DFT results

When unstrained PbTe (Fm-3m) is measured, the band gap is 0.29 eV (bulk).
Q: What does GW (G0W0@PBEsol) give for B1 lead telluride (+1% biaxial strain in the (001) plane)?
A: The calculated band gap is 1.1 eV.

Task: estimate the GFN1-xTB (tight binding) result for In8P7As (space group R3) (-2.4% uniaxial strain along [0001]).
Answer: energy relative to the unstrained cell 3.468 meV/atom and uniaxial stress, positive in tension -1.876 GPa

Q: What does PBE+D3(BJ) give for Ag2HgSi (silver mercury silicide) (space group F-43m)?
A: The calculated band gap is 0.0 eV.

Task: estimate the PET-OMAD-S (machine-learned potential) result for intermetallic Cu2Ni3Sn2 (space group Cm) (-1.2% biaxial strain in the (100) plane).
Answer: energy relative to the unstrained cell 0.903 meV/atom and mean in-plane stress, positive in tension -0.795 GPa

Q: What does PBE give for a sheet of MoW3S2Se6 (-1.5% biaxial strain in its plane)?
A: The calculated smallest direct gap is 1.588 eV.

Q: What does LDA give for VNiP (space group F-43m) (+3.6% shear strain between [001] and [110])?
A: The net moment is 0.6 μB/atom.

Q: What does MACE-MPA-0+D3(BJ) (machine-learned potential) give for In4TeSeS2 (space group P3m1) (+3% biaxial strain in the (0001) plane)?
A: The energy relative to the unstrained cell is 11.92 meV/atom and the mean in-plane stress, positive in tension is 2.008 GPa.

Task: estimate the HSE06@PBE result for LaY3O6 (lanthanum yttrium oxide) (space group R3) (-1.5% biaxial strain in the (0001) plane).
Answer: calculated smallest direct gap 6.534 eV